Simulation summary

amorphous InGaZnO4 of low density (4.75 g/cm³), In atom (bonded to 5 O; 3.93 Å from the defect) at interstitial H (charge -1; as H on metal; nearest metals Ga at 1.6 Å, In at 2.9 Å, Zn at 2.9 Å, In at 3.1 Å and Zn at 3.1 Å) by DFT-r2SCAN (remark: such values missed their lab check, which had only other elements; a learned potential made the glass; the structure isn't a minimum in HSE06; usually not the lowest form at this charge; includes a lasting rearrangement of the glass) => ¹¹⁵In quadrupole coupling C_Q (eQV_zz/h) -162 MHz, quadrupolar asymmetry 0.38